Computed values

Task: estimate the optB88-vdW//r2SCAN+rVV10 result for the reaction [C6H6N]* + Mo(CO)6 → [C6H6N]Mo(CO)5* + CO at a full inhibitor layer of aniline (bound by aniline + OH* → C6H6N* + H2O; 4.5 per nm²), less one molecule per cell, on amorphous Al₂O₃ with 7.2 OH/nm² (surface cell area 1.11 nm²) (remark: not checked against measurements; one patch of a glass that a learned potential made; the slab has a lower form).
Answer: transition-state energy (relative to the separated reactants) 1.03 eV, activation barrier (from the adsorbed state) 1.65 eV, reaction energy (from the separated reactants to the adsorbed products) 0.40 eV and reaction energy (from the separated reactants to the separated products) 0.41 eV

Q: What does optB88-vdW//r2SCAN+rVV10 give for the reaction O-H* + HfCp2Me2 → O-Hf(C5H5)Me2* + CpH (HfCp2Me2 = bis(cyclopentadienyl)dimethylhafnium) at a full inhibitor layer of bis(dimethylamino)dimethylsilane (bound by SiMe2(NMe2)2 + H* → SiC4H12N* + C2H7N; 1.7 per nm²) on amorphous HfO₂ with 6.7 OH/nm² (surface cell area 1.19 nm²) (remark: not checked against measurements; from a constrained structure, not a true saddle; includes a rearrangement of the surface; one patch of a glass that a learned potential made; the true top may be higher)?
A: The transition-state energy (relative to the separated reactants) is 1.73 eV, the activation barrier (from the adsorbed state) is 2.55 eV and the shift of the transition-state energy by the inhibitor (inhibited less uninhibited surface, each at its best site) is 1.83 eV.

Q: What does ωB97M-V//r2SCAN+rVV10 give for the reaction N-H* + HfCl4 → N-HfCl3* + HCl at a full inhibitor layer of trichloro(propyl)silane (bound by Si(nPr)Cl3 + H* → SiC3H7Cl2* + HCl; 2.6 per nm²), less one molecule per cell, on a-Si₃N₄ with 4.3 NH₂/nm² and 4.3 NH/nm² (surface cell area 1.16 nm²) (remark: not checked against measurements; an unconfirmed saddle; its edge-sharing tetrahedra may be unusually reactive; one patch of a glass that a learned potential made; the slab has a lower form)?
A: The transition-state energy (relative to the separated reactants) is 0.79 eV, the activation barrier (from the adsorbed state) is 1.41 eV and the shift of the transition-state energy by the inhibitor (inhibited less uninhibited surface, each at its best site) is 2.11 eV.

Q: What does rev-vdW-DF2//r2SCAN+rVV10 give for the reaction Mo(NtBu)2(NMe2)2 → Mo(NtBu)(NMe2)2* + NtBu* (Mo(NtBu)2(NMe2)2 = bis(tert-butylimido)bis(dimethylamido)molybdenum) at a full inhibitor layer of acetylacetone (enol) (bound by Hacac → C5H7O2* + ½ H2; 2.7 per nm²) on W(110) (clean surface) (surface cell area 1.48 nm²) (remark: not checked against measurements; from a constrained structure, not a true saddle)?
A: The transition-state energy (relative to the separated reactants) is 7.89 eV, the activation barrier (from the adsorbed state) is 8.62 eV and the shift of the transition-state energy by the inhibitor (inhibited less uninhibited surface, each at its best site) is 12.34 eV.

Q: What does rev-vdW-DF2 on r2SCAN+rVV10 geometries give for the reaction Zr-O + H2 → Zr-H + H-O of one molecule with one Zr-O bond in ZrO₂ in the amorphous state (breaking one 2.01 Å bond, chosen for its low saddle-point energy, between an attacked Zr with 7 O ligands and a leaving O linking 2 Zr at an angle of 150°) (remark: barely checked against measurements; a learned potential made the glass; other bonds change too; probably about 0.2 eV too low, to judge by coupled cluster on molecules; the search is unsure in glasses with a metal; the attacked bond doesn't fully break)?
A: The transition-state energy (relative to the free gas and the empty glass) is 0.93 eV and the activation barrier (from the molecule's lowest state beside the bond) is 0.61 eV.

Task: estimate the optB88-vdW//r2SCAN+rVV10 result for the reaction C4H9S* + H2 → BuSH + H* at a full inhibitor layer of butanethiol (bound by BuSH → C4H9S* + ½ H2; 5.6 per nm²) on bare (100) face of TiN (surface cell area 1.78 nm²) (remark: r2SCAN+rVV10 missed its lab check on layers' densities and losses; a higher saddle may lie on the way; an unconfirmed saddle).
Answer: transition-state energy (relative to the separated reactants) 0.71 eV and largest barrier from a minimum on the path itself 0.25 eV

Q: What does optB88-vdW//r2SCAN+rVV10 give for the reaction [C5H9O2]* + Ru(tmm)(CO)3 → [C5H9O2]Ru(tmm)(CO)2* + CO (Ru(tmm)(CO)3 = tricarbonyl(trimethylenemethane)ruthenium) at a full inhibitor layer of pivalic acid (bound by tBuCOOH → C5H9O2* + ½ H2; 3.8 per nm²) on Ru(0001) (clean surface) (surface cell area 1.57 nm²) (remark: not checked against measurements; from a constrained structure, not a true saddle)?
A: The transition-state energy (relative to the separated reactants) is 2.84 eV and the activation barrier (from the adsorbed state) is 3.61 eV.

Q: What does r2SCAN+rVV10 give for the reaction [C4H9S]* + MoO2Cl2 → Cl* + [C4H9S]MoO2Cl at a full inhibitor layer of butanethiol (bound by BuSH + OH* → C4H9S* + H2O; 5.2 per nm²) on amorphous InGaZnO₄ with 6.9 OH/nm² (surface cell area 1.16 nm²) (remark: not checked against measurements; one patch of a glass that a learned potential made; the slab has a lower form; the top may be a constrained point on the way into the layer)?
A: The transition-state energy (relative to the separated reactants) is -0.17 eV.

Q: What does rev-vdW-DF2//r2SCAN+rVV10 give for the reaction O-H* + AlMe3 → O-AlMe2* + CH4 (AlMe3 = trimethylaluminium) at a full inhibitor layer of bis(dimethylamino)dimethylsilane (bound by SiMe2(NMe2)2 + H* → SiC4H12N* + C2H7N; 2.1 per nm²) on amorphous SiO2 with 4.1 OH per nm² (1.45 nm² cell) (remark: not checked against measurements; one patch of a glass that a learned potential made; the slab has a lower form)?
A: The transition-state energy (relative to the separated reactants) is 0.20 eV, the activation barrier (from the adsorbed state) is 1.32 eV, the shift of the transition-state energy by the inhibitor (inhibited less uninhibited surface, each at its best site) is 0.99 eV, the reaction energy (from the separated reactants to the adsorbed products) is -1.40 eV and the reaction energy (from the separated reactants to the separated products) is -1.55 eV.

Task: estimate the r2SCAN+rVV10 result for the reaction Si-H + HCl → Si-Cl + H2 of one molecule with one Si-H bond in a-SiCN:H with 39 at.% H (modeled as Si₃₆N₂₂C₂₈H₅₄) (one representative 1.49 Å bond, attacked Si coordinated by 2 H and 2 C, leaving H by 1 Si) (remark: barely checked against measurements; the glass is a bond-switching model; probably about 0.2 eV too low, to judge by coupled cluster on molecules).
Answer: transition-state energy (relative to the free gas and the empty glass) 0.88 eV and activation barrier (from the molecule's lowest state beside the bond) 1.50 eV

Q: What does rev-vdW-DF2//r2SCAN+rVV10 give for the reaction [C5H7O2]* + Ru(tmm)(CO)3 → [C5H7O2]Ru(tmm)(CO)2* + CO (Ru(tmm)(CO)3 = tricarbonyl(trimethylenemethane)ruthenium) at a full inhibitor layer of acetylacetone (enol) (bound by Hacac → C5H7O2* + ½ H2; 2.4 per nm²) on bare Pt(111) (1.67 nm² cell) (remark: not checked against measurements; an unconfirmed saddle)?
A: The transition-state energy (relative to the separated reactants) is 1.27 eV and the activation barrier (from the adsorbed state) is 1.84 eV.

Task: estimate the r2SCAN+rVV10 result for the reaction Ru(EtCp)2 → C14H17Ru* + H* (by C-H scission; Ru(EtCp)2 = bis(ethylcyclopentadienyl)ruthenium) at a full inhibitor layer of methanethiol (bound by MeSH → CH3S* + ½ H2; 6.1 per nm²) on bare Cu(111) (1.48 nm² cell) (remark: not checked against measurements; an unconfirmed saddle).
Answer: transition-state energy (relative to the separated reactants) 1.55 eV, activation barrier (from the adsorbed state) 2.30 eV and shift of the transition-state energy by the inhibitor (inhibited less uninhibited surface, each at its best site) 1.59 eV

Q: What does PBE0-D3(BJ) on r2SCAN+rVV10 geometries give for the reaction Si-C + NH3 → Si-NH2 + H-C of one molecule with one Si-C bond in organosilicate glass (SiCOH) with 25% of its bridges as Si-CH₂-Si (Si₃₂C₁₆O₄₈H₃₂ model) (mean of representative bonds, n = 3) (remark: barely checked against measurements; the glass is a bond-switching model; probably about 0.2 eV too low, to judge by coupled cluster on molecules)?
A: The transition-state energy (relative to the free gas and the empty glass) is 2.31 eV and the activation barrier (from the molecule's lowest state beside the bond) is 2.70 eV.

Q: What does r2SCAN on r2SCAN+rVV10 geometries give for the reaction Si-O + HCl → Si-Cl + H-O of one molecule with one Si-O bond in low-k organosilicate glass (SiCOH) with a 1:1 CH3:Si ratio (Si₂₂C₂₂O₃₃H₆₆ supercell) (min. found across such bonds) (remark: barely checked against measurements; the glass is a bond-switching model; probably about 0.2 eV too low, to judge by coupled cluster on molecules)?
A: The transition-state energy (relative to the free gas and the empty glass) is 1.04 eV.

Q: What does r2SCAN+rVV10 give for the reaction Si-O + CH3OH → Si-OCH3 + H-O of one molecule with one Si-O bond in methyl-terminated OSG (SiCOH) with Me/Si ≈ 0.67 (Si₂₇C₁₈O₄₅H₅₄ cell) (single typical site: bond length 1.62 Å, Si under attack with 4 O neighbors, departing O with 2 Si neighbors and a bond angle of 139°) (remark: barely checked against measurements; the glass is a bond-switching model; probably about 0.2 eV too low, to judge by coupled cluster on molecules)?
A: The transition-state energy (relative to the free gas and the empty glass) is 1.30 eV and the activation barrier (from the molecule's lowest state beside the bond) is 1.83 eV.

Q: What does PBE0-D3(BJ) on r2SCAN+rVV10 geometries give for the reaction Si-OH + HF → Si-F + H2O of one molecule with one Si-OH bond in amorphous SiO₂ network averaging 1/6 OH group per Si atom (model stoichiometry Si₃₆O₇₅H₆) (mean of representative bonds, n = 3) (remark: barely checked against measurements; the glass is a bond-switching model; probably about 0.2 eV too low, to judge by coupled cluster on molecules; at some sites a higher saddle may lie on the way)?
A: The transition-state energy (relative to the free gas and the empty glass) is 0.75 eV and the activation barrier (from the molecule's lowest state beside the bond) is 1.20 eV.

Q: What does optB88-vdW//r2SCAN+rVV10 give for the reaction O-[C4H13NSi]* + HfCl4 → O-HfCl3* + [C4H13NSi]Cl at a full inhibitor layer of bis(dimethylamino)dimethylsilane (bound by SiMe2(NMe2)2 + 2 H* → SiC4H13N* + C2H7N; 2.0 per nm²), less one molecule per cell, on amorphous WO₃ with 4.1 OH/nm² (model of the native oxide on W) (surface cell area 1.46 nm²) (remark: not checked against measurements; one patch of a glass that a learned potential made; the product isn't quite the equation's)?
A: The transition-state energy (relative to the separated reactants) is 1.23 eV, the activation barrier (from the adsorbed state) is 3.26 eV and the reaction energy (from the separated reactants to the adsorbed products) is -0.53 eV.

Task: estimate the r2SCAN+rVV10 result for the reaction Si-N + H2O → Si-OH + H-N of one molecule with one Si-N bond in hydrogenated amorphous silicon carbonitride (SiCN:H) with 21% H (modelled as Si46N32C26H28) (at one 1.79 Å bond picked as typical, with the attacked Si bonded to 4 N, and the leaving N to 3 Si at angles of 115° and 124° to the bond) (remark: barely checked against measurements; the glass is a bond-switching model; this glass's gap and easiest reactions may be those of defects; probably about 0.2 eV too low, to judge by coupled cluster on molecules).
Answer: transition-state energy (relative to the free gas and the empty glass) 1.82 eV

Q: What does r2SCAN+rVV10 give for the reaction Si-H + H2O → Si-OH + H2 of one molecule with one Si-H bond in amorphous silicon nitride with 20 at.% incorporated H (SiN:H, simulated as Si₄₄N₆₂H₂₆) (r(Si–H) = 1.49 Å, one bond selected for low E_TS, attacked Si CN = 1 (H) + 3 (N), leaving H CN = 1 (Si)) (remark: barely checked against measurements; the glass is a bond-switching model; probably about 0.2 eV too low, to judge by coupled cluster on molecules)?
A: The transition-state energy (relative to the free gas and the empty glass) is 0.61 eV and the activation barrier (from the molecule's lowest state beside the bond) is 0.49 eV.

Task: estimate the PBE0-D3(BJ) on r2SCAN+rVV10 geometries result for the reaction Si-O + HF → Si-F + H-O of one molecule with one Si-O bond in Si₂N₂O in the amorphous state (representative scissile bond of 1.64 Å, attacked Si center bearing 1 O and 3 N, departing O 2-fold coordinated by Si with a bond angle of 114°) (remark: barely checked against measurements; a learned potential made the glass; probably about 0.2 eV too low, to judge by coupled cluster on molecules; the attacked bond doesn't fully break).
Answer: transition-state energy (relative to the free gas and the empty glass) 1.87 eV and activation barrier (from the molecule's lowest state beside the bond) 1.89 eV

Task: estimate the PBE0-D3(BJ) on r2SCAN+rVV10 geometries result for the reaction Si-C + H2 → Si-H + H-C of one molecule with one Si-C bond in Si₄₀O₄₀N₁₈C₁₀H₁₄ model of amorphous SiOCN with 11 at.% hydrogen (at a representative 1.84 Å Si–C bond, attacked Si coordinated by 1 O, 2 N and 1 C, leaving C by 2 H and 2 Si at 106°, 113° and 114° to the bond) (remark: barely checked against measurements; the glass is a bond-switching model; other bonds change too; probably about 0.2 eV too low, to judge by coupled cluster on molecules).
Answer: transition-state energy (relative to the free gas and the empty glass) 3.18 eV and activation barrier (from the molecule's lowest state beside the bond) 3.33 eV

Q: What does rev-vdW-DF2//r2SCAN+rVV10 give for the reaction Ru(EtCp)2 → C14H17Ru* + H* (by C-H scission; Ru(EtCp)2 = bis(ethylcyclopentadienyl)ruthenium) at a full inhibitor layer of 3-hexyne (bound by hexyne → C6H9* + ½ H2; 3.4 per nm²) on bare Co(0001) (1.47 nm² cell) (remark: not checked against measurements; a higher saddle may lie on the way; an unconfirmed saddle)?
A: The transition-state energy (relative to the separated reactants) is 1.46 eV, the activation barrier (from the adsorbed state) is 2.09 eV and the shift of the transition-state energy by the inhibitor (inhibited less uninhibited surface, each at its best site) is 1.84 eV.

Task: estimate the HSE06-D3(BJ)//r2SCAN+rVV10 result for the reaction O-H* + Ru(acac)3 → O-Ru(acac)2* + Hacac (Ru(acac)3 = tris(acetylacetonato)ruthenium) on amorphous TiO₂ with 4.1 OH/nm² (surface cell area 1.46 nm²) (remark: r2SCAN+rVV10 missed its lab check on barriers; one patch of a glass that a learned potential made; the saddle covers only part of the step).
Answer: transition-state energy (relative to the separated reactants) -0.39 eV

Q: What does r2SCAN+rVV10 give for the reaction Si-O + NH3 → Si-NH2 + H-O of one molecule with one Si-O bond in BPSG (Si₂₈B₆P₄O₇₅ model, Si:B:P = 14:3:2) (one 1.65 Å bond screened for low product energy, nearest neighbours 4 O for the attacked Si and 1 P plus 1 Si for the leaving O, whose bond angle is 137°) (remark: barely checked against measurements; the glass is a bond-switching model; probably about 0.2 eV too low, to judge by coupled cluster on molecules)?
A: The transition-state energy (relative to the free gas and the empty glass) is 0.61 eV and the activation barrier (from the molecule's lowest state beside the bond) is 0.92 eV.

Q: What does HSE06-D3(BJ)//r2SCAN+rVV10 give for the reaction O-H* + Ru(tmm)(CO)3 → O-Ru(CO)3(tmm·H)* (Ru(tmm)(CO)3 = tricarbonyl(trimethylenemethane)ruthenium) at a full inhibitor layer of aniline (bound by aniline + OH* → C6H6N* + H2O; 4.2 per nm²), less one molecule per cell, on Cu₂O(100) with a bridging OH density of 5.6 nm⁻², as a model of the native oxide on Cu (surface cell area 1.43 nm²) (remark: not checked against measurements; from a constrained structure, not a true saddle)?
A: The transition-state energy (relative to the separated reactants) is 1.41 eV, the activation barrier (from the adsorbed state) is 2.08 eV and the shift of the transition-state energy by the inhibitor (inhibited less uninhibited surface, each at its best site) is 1.09 eV.

Task: estimate the rev-vdW-DF2 on r2SCAN+rVV10 geometries result for the reaction Si-O + H2O → Si-OH + H-O of one molecule with one Si-O bond in glassy SiO_x at x = 1.5 (Si₄₄O₆₆ structural model) (mean of representative bonds, n = 3) (remark: barely checked against measurements; the glass is a bond-switching model; probably about 0.2 eV too low, to judge by coupled cluster on molecules; at some sites the attacked bond doesn't fully break; at some sites a higher saddle may lie on the way).
Answer: transition-state energy (relative to the free gas and the empty glass) 1.36 eV and activation barrier (from the molecule's lowest state beside the bond) 1.64 eV